HSE06 predicts that the (010) surface of CaB3O3(OH)5·H2O (space group P-1) (ending in H over O2H, from the bulk band edges) has an electron affinity of 0.61 eV.

r²SCAN predicts that the (010) surface of LiLa2SbO6 (space group P21/c) (ending in O over O and La, from the bulk band edges) has an electron affinity of 1.61 eV.

r2SCAN+rVV10 predicts that the (100) SnZn2Se4 surface (space group I-42m) (outermost layer 2 Se, subsurface Zn2Sn, from the bulk band edges) has an electron affinity of 4.91 eV.

HSE06 predicts that the (010) double perovskite RuDySr2O6 surface (outermost layer O, subsurface O and Sr, from the bulk band edges) (remark: 4f levels left out) has an electron affinity of 4.17 eV.

HSE06 gives the (001) C4H16I4N2O2Pb surface (space group P21/c) (outermost layer I (out of HI), subsurface H, H (out of HI) and H, from the bulk band edges) an electron affinity of 3.39 eV.

HSE06 gives the (001) surface of Ba2MoO5 (space group P1) (ending in O over Ba, O and Ba, from the bulk band edges) an electron affinity of 2.12 eV.

r2SCAN+U gives a (10-11) slab of terbium iron borate (TbFe3(BO3)4) (space group R32) (outermost layer 2 O, subsurface Fe, from the bulk band edges) (remark: 4f levels left out) an electron affinity of 4.85 eV.

HSE06 predicts that the (10-11) Rb2PbSe2O8 surface (space group R-3m) (outermost layer a half layer of Pb, subsurface Rb, from the bulk band edges) has an electron affinity of 1.31 eV.

HSE06 predicts that the (31-1) surface of VF4 (space group P21/c) (ending in F (out of V2F2) over 2 F, F, V2F (out of V2F2) and F, from the bulk band edges) has an electron affinity of 6.43 eV.

r²SCAN gives the (010) surface of Na3VOS3 (space group Cmc21) (ending in Na3S3 over VO, from the bulk band edges) an electron affinity of 3.44 eV.

HSE06 gives the (10-11) surface of Ba5As3 (space group P63/mcm) (ending in Ba over As, from the bulk band edges) an electron affinity of 2.44 eV.

HSE06 predicts that the (001) surface of BaDyCuTe3 (space group Cmcm) (ending in half a plane of BaCuTe over Te, from the bulk band edges) (remark: 4f levels left out) has an electron affinity of 3.55 eV.

HSE06 gives a (110) slab of silver copper sulfide (AgCuS) (space group Pnma) (outermost layer Ag, subsurface Cu2S2, from the bulk band edges) an electron affinity of 4.41 eV.

r²SCAN gives a (100) slab of barium indate (Ba2In2O5) (space group Pmm2) (outermost layer In2O3, subsurface Ba2O2, from the bulk band edges) an electron affinity of 4.17 eV.

HSE06 predicts that the (100) AlInN2 surface (space group Pmc21) (outermost layer AlN, subsurface InN, from the bulk band edges) has an electron affinity of 4.10 eV.

HSE06 predicts that the (001) surface of Na2TiGeO5 (space group P4/nmm) (ending in half a plane of Na over O, from the bulk band edges) has an electron affinity of -0.88 eV.

HSE06 predicts that the (110) defect chalcopyrite zinc aluminum telluride surface (outermost layer a half layer of AlTe2, subsurface Te, from the bulk band edges) has an electron affinity of 3.81 eV.

r²SCAN gives the (111) Os2La3O10 surface (space group C2/m) (outermost layer a half layer of O, subsurface O, La, OsO, O and O, from the bulk band edges) an electron affinity of 4.71 eV.

HSE06 gives the (11-20) hexagonal antiperovskite Ba3SbN surface (space group P63/mmc) (outermost layer Ba, subsurface BaSbN, from the bulk band edges) an electron affinity of 0.74 eV.

r²SCAN predicts that the (001) double perovskite strontium copper tellurate surface (outermost layer a half layer of Sr, subsurface O, from the bulk band edges) has an electron affinity of 2.23 eV.

HSE06 predicts that the (010) TaScCa2O6 surface (space group P21/m) (outermost layer Ca2O2, subsurface 2 O, from the bulk band edges) has an electron affinity of 0.25 eV.

r²SCAN gives the (20-1) Mn3Zn3O8 surface (space group C2/m) (outermost layer Zn, subsurface Zn and O, from the bulk band edges) an electron affinity of 4.73 eV.

HSE06 predicts that the (110) Sr3NF3 surface (space group Pm-3m) (outermost layer a half layer of Sr2F2, subsurface SrNF, from the bulk band edges) (remark: The ionisation energy lies outside the usual range, so it may be wrong) has an electron affinity of -0.50 eV.

HSE06 predicts that the (01-13) PtP2O6F2 surface (space group P-3) (outermost layer F, subsurface a half layer of O, P, O, O, F, Pt and O, from the bulk band edges) has an electron affinity of 4.59 eV.

r²SCAN gives the (001) Cu2PO4F surface (space group C2/c) (outermost layer a half layer of Cu, subsurface OF, 2 O, Cu, O, P, P, O, Cu, 2 O, OF and 2 Cu, from the bulk band edges) an electron affinity of 5.70 eV.

HSE06 gives the (010) wurtz-stannite GaCd2AgS4 surface (outermost layer S, subsurface Ag, from the bulk band edges) an electron affinity of 4.60 eV.

r²SCAN predicts that the (02-21) RhCaSr3O6 surface (space group R-3c) (outermost layer O, subsurface O, SrCaO (out of SrCaO2) and O, from the bulk band edges) has an electron affinity of 4.14 eV.

r²SCAN predicts that the (001) surface of Ba2SrTeO6 (space group C2/m) (ending in half a plane of Sr over O, from the bulk band edges) has an electron affinity of -1.01 eV.

r²SCAN gives a (010) slab of metavariscite (AlPO4·2H2O) (outermost layer H, subsurface O and OH, from the bulk band edges) an electron affinity of 1.44 eV.

r2SCAN+rVV10 predicts that the (010) C16H20Cl2FeMnN6O2 surface (space group P-1) (outermost layer H, subsurface N, from the bulk band edges) has an electron affinity of 2.15 eV.

r2SCAN+rVV10 gives the (40-1) InSbS surface (space group C2/m) (outermost layer Sb, subsurface In, from the bulk band edges) an electron affinity of 4.10 eV.

r²SCAN predicts that a (001) slab of lithium sodium carbonate (NaLiCO3) (space group P1) (outermost layer Li, subsurface Li and O, from the bulk band edges) has an electron affinity of 0.05 eV.